{"compound": "(001)-oriented monoclinic HfO2 after surface hydroxylation (7.6 × 10¹⁴ OH/cm² in bridging sites)", "system": "intact adsorbed Hf(NMe2)4, adsorbate coverage of 0.95 per nm²", "method": "r²SCAN on r²SCAN+rVV10 geometries", "remark": "at best metastable, as a reacted form is lower", "shift of the vacuum level by the adsorbate (relative to the adsorbate-free surface) [eV]": -0.58}